{"formula": "rock-salt SSc", "case": "uniaxial [001] strain of -1.5%", "xc": "rev-vdW-DF2", "electronic DOS in a window of about ±0.2 eV centered on the Fermi energy [states/eV per atom]": 0.507, "average Fermi velocity [10⁵ m/s]": 7.480, "energy difference ΔE with respect to the unstrained lattice [meV/atom]": 3.438, "uniaxial stress (+ tensile, − compressive) [GPa]": -4.399}